First-principles data

r2SCAN+SOC gives the (010) surface of Ca2YAu2AgIn3 in Amm2 (6.8 Å film) (remark: doubtful: it includes the strain energy of another functional's geometry) a γ_surf of 1.01 J/m2.
WC predicts that the BiSc2O2(101) surface in I4/mmm (3.5 Å thick film) has a γ_surf of 0.93 J/m2.
HSE06 predicts that the Rh3Nb(111) surface in Pm-3m (11.1 Å thick film) (remark: doubtful: it includes the strain energy of another functional's geometry) has a γ_surf of 2.65 J/m2.
SCAN+rVV10 gives the AlBaLiF6(11-20) surface in P312 (5.1 Å thick film) (remark: doubtful: it includes the strain energy of another functional's geometry) a γ_surf of 0.64 J/m2.
r2SCAN gives the (001) surface of Nb2Ru in I4/mmm (19.1 Å film) a γ_surf of 3.32 J/m2.
r2SCAN predicts that the pyrite PdN2(001) surface in Pa-3 (7.3 Å thick film) (remark: doubtful: the cells may differ in a second way, such as a distortion that only some of them made, so their differences needn't come from the stated change) has a γ_surf of -0.35 J/m2.
r2SCAN+SOC predicts that the (101) surface of AuAgIn4 in P4/mmm (11.3 Å film) has a γ_surf of 0.66 J/m2.
HSE06 gives the GaGeSb(11-20) surface in R-3m (8.4 Å thick film) (remark: doubtful: it includes the strain energy of another functional's geometry) a γ_surf of 0.71 J/m2.
PBEsol gives the Ga2InSb3(010) surface in Cmc2_1 (11.4 Å thick film) a γ_surf of 0.42 J/m2.
HSE06 predicts that the Bi2Ir(001) surface in C2/m (5.8 Å thick film) (remark: doubtful: it includes the strain energy of another functional's geometry) has a γ_surf of 0.45 J/m2.
r2SCAN gives the GaCd2AgSe4(100) surface in I-42m (9.0 Å thick film) a γ_surf of 0.58 J/m2.
r2SCAN+SOC predicts that the Ir3Sc4(0001) surface in R-3m (14.6 Å thick film) has a γ_surf of 1.15 J/m2.
HSEsol gives the (001) surface of K2UO4 in I4/mmm (6.6 Å film) (remark: doubtful: it includes the strain energy of another functional's geometry) a γ_surf of 0.20 J/m2.
PBEsol gives the AgRh2Y3(110) surface in P4/mmm (9.6 Å thick film) a γ_surf of 1.19 J/m2.
PET-OMat-S (machine-learned potential) gives the Pt8Te(001) surface in I4/mmm (7.9 Å thick film) a γ_surf of 1.37 J/m2.
PBEsol predicts that the LiO2(001) surface in Pbca (11.0 Å thick film) has a γ_surf of 0.34 J/m2.